Simulation summary

Q: What does r2SCAN give for As incorporated in Si(001) at ε = +4% under Br exposure with Δμ(Br) = −0.49 eV?
A: The γ is 0.782 J m⁻², the chemical potential for surface clearing is -1.12 eV, the average of the surface stress is 0.125 N/m and the distance to the nearest phase transition is 0.58 eV.

Q: What does r2SCAN+rVV10 give for the (001) facet of TaS2I2 (C2/m, #12)?
A: The depth of the valence band maximum below the vacuum level in semilocal DFT is 5.30 eV and the CBM depth below vacuum (semi-local functional) is 3.78 eV.

Q: What does r2SCAN give for Ta4SiTe4 (Ibam)?
A: The ρ is 8.29 g cm⁻³, the energy above the lowest-energy combination of other phases is -101 meV per atom, the E_coh per atom is 5.66 eV per atom and the DOS at EF is 0.08 per eV per atom.

Q: What does r2SCAN+rVV10 give for CaOHI (Pnma, #62)?
A: The formation energy from the elements is -2.02 eV per atom.

Task: estimate the HSE06 result for BaCu2S2 (I4/mmm).
Answer: theoretical band gap 1.44 eV
As measured, BaCu2S2 (phase not stated) has a band gap of 2.3 eV.

Task: estimate the HSE06 level and multiphonon plus radiative capture, with detailed balance result for the Na-S defect in Al30In6N36.
Answer: temperature of the DLTS peak 703 K

Task: estimate the r2SCAN+rVV10 result for NbSiAs (P4/nmm, #129).
Answer: total magnetic moment per atom 0.00 μ_B/atom

Q: What does r2SCAN give for NiLa2C2 (I4/mmm, #139)?
A: The formation energy from the elements is -0.14 eV per atom.

Q: What does r2SCAN+rVV10 give for PbI2 (R3m)?
A: The formation energy from the elements is -0.69 eV per atom.
Experimentally, PbI2 (trigonal, P-3m1) has a formation enthalpy of -175.5 kJ/mol (298 K).

Task: estimate the r2SCAN+rVV10 result for NaScTe2 (R-3m).
Answer: ρ 4.72 g cm⁻³, energy above the lowest-energy combination of other phases -95 meV per atom and E_coh per atom 3.99 eV per atom

Task: estimate the HSE06 result for CuTe2Cl (P21/c).
Answer: theoretical band gap 1.19 eV
As measured, it has an optical gap of 1.2 eV (single crystal, 298 K, spectral reflectance).

Q: What does r2SCAN+rVV10 give for Sc2Ba3O5Cl2 (I4/mmm, #139)?
A: The ρ is 5.03 g cm⁻³, the energy above the lowest-energy combination of other phases is -21 meV per atom and the E_coh per atom is 6.12 eV per atom.

Task: estimate the r2SCAN result for B2 AlCo (Pm-3m, #221).
Answer: total magnetic moment per atom 0.00 μ_B/atom

Task: estimate the r2SCAN result for primitive tetragonal Rh4YB4.
Answer: total magnetic moment per atom 0.00 μ_B/atom

Task: estimate the r2SCAN result for ZrO2: monoclinic ZrO2 with 2 N and 3 H added, in charge state +1, structure 16141f.
Answer: E − E_initial -1.94 eV

Task: estimate the r2SCAN result for Y2SrO4 (Fd-3m, #227).
Answer: total magnetic moment per atom 0.00 μ_B/atom

Q: What does r2SCAN+rVV10 give for the (0001) facet of 1T'''-MoS2?
A: The surface energy σ is 0.19 J m⁻².

Q: What does r2SCAN give for Al4Np (Imma, #74)?
A: The formation energy from the elements is -0.32 eV per atom.

Task: estimate the r2SCAN result for Ca3SbN (Pm-3m, #221).
Answer: formation energy from the elements -1.30 eV per atom

Task: estimate the r2SCAN result for Ba4B2ON4 (C2/m, #12).
Answer: ρ 4.79 g cm⁻³, energy above the lowest-energy combination of other phases 105 meV per atom and E_coh per atom 5.27 eV per atom
In experiments on Ba4B2ON4 (orthorhombic), the density is 5.081 g/cm³ (calculated from X-ray cell).

Task: estimate the r2SCAN result for Cu4Lu2La (Immm, #71).
Answer: formation energy from the elements -0.21 eV per atom

Q: What does r2SCAN give for the (001) facet of alpha-Al2BaGe2?
A: The WF is 2.91 eV.

Q: What does PBE give for HfN on 2.4 nm HfO2 and 0.5 nm SiO2, oxygen plane with 2 C and 1 N?
A: The interfacial work of separation is 8.34 J m⁻².

Q: What does PBE give for Ru2KP2 (I4/mmm, #139)?
A: The total magnetic moment per atom is 0.00 μ_B/atom.

Task: estimate the r2SCAN+rVV10 result for the (010) facet of NbCsB2O6 (Pmn21, #31).
Answer: E_vac − E_VBM 6.34 eV

Q: What does r2SCAN give for the (001) facet of Cu2Ge5Te4Se8 (I-4, #82)?
A: The surface energy σ is 0.36 J m⁻².

Q: What does r2SCAN+rVV10 give for GdOI (R-3m)?
A: The formation energy from the elements is -2.90 eV per atom.

Q: What does r2SCAN give for InZnCu3Mg (R3m, #160)?
A: The formation energy from the elements is -0.18 eV per atom.

Task: estimate the r2SCAN+rVV10 result for IrLaGe (I41md, #109).
Answer: formation energy from the elements -0.92 eV per atom

Q: What does the study of doping limits (r2SCAN+rVV10, against HSE06's band edges) give for KHgSbS3 (P21/c)?
A: The p-type doping limit above the VBM is 0.43 eV.

Q: What does r2SCAN+rVV10 give for the (001) surface of CsPd2Sb2 (I4/mmm)?
A: The surface energy σ is 0.39 J m⁻².

Q: What does r2SCAN give for the (21-30) facet of Ga3Tc2Zr3B (P63/mcm, #193)?
A: The WF is 4.25 eV.